NF3 (P63mc) / HSE06+D3 / ΔHf: -0.5 eV per atom
WTeI (F-43m) / r2SCAN+rVV10 / ΔHf: 0.0 eV per atom
Mg9Y (R-3m, #166) / DFT (r2SCAN) / ΔHf: 0.0 eV per atom
Al4Na11KF24 (R3, #146) / DFT (r2SCAN) / ΔHf: -3.4 eV per atom
Pb2SnTa4O13 (Cm) / DFT-PBEsol / ΔHf: -2.5 eV per atom
rock-salt yttrium monotelluride (Fm-3m, #225) / DFT-PBEsol / ΔHf: -1.4 eV per atom
Fe2PbO4 (Pnma, #62) / r2SCAN+U / ΔHf: -1.5 eV per atom
Al2SiO5 (Cmc21, #36) / DFT (r2SCAN) / ΔHf: -3.1 eV per atom; vs experimental value: Al2SiO5 (sillimanite, Pnma): formation enthalpy = -2586.1 kJ/mol, or -3.3504 eV/atom (298.15 K)
Be2Mn (P63/mmc, #194) / DFT (r2SCAN) / ΔHf: -0.2 eV per atom
cobaltous sulfide (P63mc, #186) / DFT (r2SCAN) / ΔHf: -0.5 eV per atom; vs experimental value: CoS (β, P63/mmc): formation enthalpy = -19.8 kcal/mol (298 K)
In3Mg2Li3 (P-4m2, #115) / DFT (r2SCAN) / ΔHf: -0.3 eV per atom
SnZnNaSb (P21, #4) / DFT (r2SCAN) / ΔHf: -0.3 eV per atom
Li3BC2 (C2/m, #12) / vdW-DF-cx / ΔHf: -0.2 eV per atom
ZnNb2Zr2 (R-3m, #166) / DFT (r2SCAN) / ΔHf: 0.0 eV per atom
Zr2Se5S (Pm, #6) / r2SCAN+rVV10 / ΔHf: -1.3 eV per atom
Sn2Nb5Sc (P-4m2, #115) / DFT-PBEsol / ΔHf: -0.2 eV per atom
LiCo2B2 (I4/mmm) / DFT (r2SCAN) / ΔHf: -0.1 eV per atom
V3IrO8 (Imm2, #44) / DFT (r2SCAN) / ΔHf: -2.2 eV per atom
Sn3Al2F12 (P-3m1, #164) / DFT (r2SCAN) / ΔHf: -3.0 eV per atom
galena (PbS) (Fm-3m) / HSEsol / ΔHf: -0.6 eV per atom; vs experimental value: formation enthalpy = -98.32 kJ/mol (single crystal, 298.15 K)
ZnCd2MgSb4 (Pc, #7) / DFT (r2SCAN) / ΔHf: -0.2 eV per atom
zinc-blende SnC (F-43m) / hybrid DFT (HSE06) / ΔHf: 0.8 eV per atom
Cd2TaNbO6 (P3) / hybrid DFT (HSE06) / ΔHf: -2.2 eV per atom
Ag6Y2O2Br7Cl (P4mm, #99) / DFT (r2SCAN) / ΔHf: -1.4 eV per atom
Al2Rh13 (P-1, #2) / DFT (r2SCAN) / ΔHf: -0.3 eV per atom
Ga5Si2As5Te4 (C222) / r2SCAN+rVV10 / ΔHf: -0.3 eV per atom
HfTeSe2 (P21/m, #11) / vdW-DF-cx / ΔHf: -0.9 eV per atom
NbVO5 (Pnma) / DFT (r2SCAN) / ΔHf: -2.7 eV per atom
luzonite-type Ga3InAs4 / DFT (r2SCAN) / ΔHf: -0.4 eV per atom
Nb4Ti4Ba4KRb3O24 (R3m, #160) / DFT-PBEsol / ΔHf: -2.9 eV per atom
β-Bi2Pd / rev-vdW-DF2 / ΔHf: -0.2 eV per atom
PdRhMg4 (P4/mmm, #123) / DFT (r2SCAN) / ΔHf: -0.5 eV per atom